First-principles data

r2SCAN gives monoclinic Zn2Ta2O7 (C2/m) a Ta–O nearest-neighbor distance of 1.83 Å and a Zn–O nearest-neighbor distance of 1.94 Å. r2SCAN predicts that orthorhombic ScPtP (Pnma) has a Pt–P nearest-neighbor distance of 2.40 Å and a Sc–P nearest-neighbor distance of 2.68 Å. r2SCAN gives orthorhombic Al2W3O12 a W–O nearest-neighbor distance of 1.77 Å and an Al–O nearest-neighbor distance of 1.86 Å. r2SCAN predicts that T′-phase Nd2CuO4 has a Cu–O nearest-neighbor distance of 1.97 Å and a Nd–O nearest-neighbor distance of 2.33 Å.